Calculated properties

| compound | space group | system | functional | remark | result |
|---|---|---|---|---|---|
| 4H-SiC | P63mc | Sc on Si's site next to a vacancy of C, 4H polytype, charge 0, spin 1/2, on the hexagonal site of C and the quasi-cubic site of Si, about Cs symmetry, nucleus: Si with 3 C at 1.86 to 1.88 Å, with the most spin | HSE | the isotropic part lacks core polarization | ²⁹Si A-tensor principal component of least magnitude -174 MHz; median-magnitude eigenvalue of A(²⁹Si) -176 MHz; ²⁹Si principal hyperfine coupling constant of largest magnitude -302 MHz |
| InAlP2 | No. 115 | Mn_i center | HSE | a lower state may be missing; less sure for a partly filled d or f shell; this method missed its lab check | trap level E_t − E_v (+1/+2) 1.55 eV; trap depth E_c − E_t (+1/+2) 0.72 eV; trap level E_t − E_v (0/+1) 2.15 eV; trap depth E_c − E_t (0/+1) 0.11 eV |
| RhSi | No. 62 | Li_Si center | RPBE on r2SCAN geometries | not checked against measurements | dissolution energy of Li with elemental bulk Li and Si as reference states 1.51 eV |
| SiHF(ads) → SiF(ads) + H(ads) on the Pt(111) surface | - | - | r2SCAN+rVV10//rev-vdW-DF2 | not checked against measurements | ΔE_rxn (species adsorbed separately) -1.06 eV |
| Rh_6 cluster on the clean α-MoO3(010) surface | - | lowest-energy structure found, unreacted with the surface | HSE06+D3(BJ)//r2SCAN+rVV10 | the same calculation in r2SCAN+rVV10 missed its lab check; an atom lies within the surface; includes a change of depth between the clusters | splitting energy into 4-atom + 2-atom adsorbed clusters 0.22 eV |
| tetragonal rutile SnO2 | - | Zn_Sn center, spin-polarized, total moment 2 μB at charge state 0 and 1 μB at charge state -1 | DD-r2SCAN | the same atoms are lower as another defect | ΔQ (0/-1) 3.41 amu^½ Å; ΔR_max between charge states 0 and -1 0.19 Å |
| an N vacancy with added 2 H near the interface of pseudomorphic Al0.25Ga0.75N on GaN(0001) | - | 1.6 Å into the GaN from interface 1, the Ga face, (0001), of GaN against Al0.25Ga0.75N | r²SCAN | one site in one model; the passivant doesn't stay bonded at the defect; its depth differs with its charge; the same calculation in HSE06 missed its lab check | thermodynamic charge-state transition energy (+3/+1) from the valence band top of GaN 0.42 eV |
| ferroelectric orthorhombic HfO2 | - | N_O center, O site surrounded by 4 Hf atoms averaging 2.18 Å away, m_tot(q = 0) = 1 μB, m_tot(q = -1) = 0 μB, q = 0 not in its ground-state configuration | r²SCAN | this method missed its lab check | trap level E_t − E_v (−1/0) 0.92 eV; trap depth E_c − E_t (−1/0) 4.02 eV |
| the gas-phase dissociative electron attachment e⁻ + LaEt2(OH) → LaEt2 + OH⁻ | - | - | PBE0-D3(BJ)//ωB97X-D3(BJ) | not checked against measurements | thermodynamic energy threshold E_thr at 0 K 3.60 eV |
| bilayer of GaSe-type GaInSe2 (Se-Ga-In-Se from the bottom) in AbbA BaaB stacking | - | sites labeled bottom to top, uppercase for anions and lowercase for cations | LDA | not checked against measurements | valence band edge E_v relative to the vacuum above the top surface -5.954 eV; conduction band minimum relative to the top vacuum level -4.890 eV |
| hydroxylated monoclinic ZrO2(-111) surface (4.5 bridging OH/nm²) | - | C atom (in C5H5Zr; bonded to H, 2 C and Zr; one of 5 alike) of the adsorbed product of the step O-H* + (O)2Zr(C5H5)(NMe2)* → (O)3Zr(C5H5)* + HNMe2 (earlier: ZrCp(NMe2)3 binds at O-H and loses NMe2 as HNMe2, then the grafted group loses NMe2 as HNMe2 to another O-H), 0.75 nm⁻² coverage | PBEsol ΔSCF on r2SCAN+rVV10 geometries | not checked against measurements; the product may have lower forms | C 1s XPS binding-energy shift vs. the C with H, 2 C and Zr neighbors in gas-phase CpZr(NMe2)3 -0.31 eV |
| the reaction TiI2* → TiI* + I* on Si/Ti-terminated Ti5Si3(0001) | - | - | r2SCAN+rVV10//rev-vdW-DF2 | this method puts whole depositions too far uphill; run without spin, with rev-vdW-DF2's change with spin added; the program warned about an electronic state | ΔE_rxn (species adsorbed separately) -0.57 eV |
| Si dangling bond backed by two Si and one Ge near the interface of the HfO2/SiO2 stack on Si0.75Ge0.25(001) strained to Si | - | 0.4 Å into the Si0.75Ge0.25 from interface 1, the upper (001) face of Si0.75Ge0.25 against SiO2, total charge 0, reaction: Si-H + H′2 → Si-H′ + HH′ | RPBE | one path at one site in one model; the same calculation in HSE06 missed its lab check | ΔE_IS relative to a lone neutral passivated DB and H2 gas 0.00 eV; energy of the final state with respect to the neutral passivated site alone and a free H2 molecule 0.34 eV |
| Cu in place of Si at the MoSi2(110) (tetragonal) / TaN(0001) (WC-type, Ta-terminated) coincidence interface | - | substitutional at the Si site under greatest compression, 0.71 nm² per solute, 4:9 supercell matching, rotation 0.1°, in-plane strain in TaN of 2.8% and 2.5% | r²SCAN | not checked against measurements; an idealized interface, with no sites tried inside the TaN | segregation energy relative to a substitutional site in bulk MoSi2 (negative = favorable segregation) -0.37 eV |
| F-43m GaSb host with mercury incorporated at 3.12% of the gallium lattice positions (5.5×10²⁰ cm⁻³) | - | periodically repeated neutral impurity, at the pure host's r2SCAN+rVV10 lattice constants, SOC not included | LAK on r2SCAN geometries | not checked against measurements | Fermi level penetration into the valence band (rigid bands of the pure host, same hole density) 0.255 eV; DOS at the Fermi level in the rigid-band approximation (undoped host, same hole density) 3.4e+21 per eV per cm³ |
| (2×1) Ge(100) with one fluorine atom chemisorbed on each atom of the surface dimers | - | etch step (*Ge)2(*GeF)GeF + H2O(g) → (*Ge)2(*GeF)Ge(OH) + HF(g) (H2O replacing F), computational cell spanning 1.28 nm² in the surface plane | HSE06-D3(BJ)//r2SCAN+rVV10 with a ωB97M-V cluster correction | not checked against measurements | reactant adsorption energy (negative if bound) -0.67 eV; relative energy of the separated products (separated reactants = 0) 0.15 eV; ΔE_rxn from isolated reactants to adsorbed products (before desorption) -0.40 eV; desorption energy E_des of the volatile product 0.55 eV |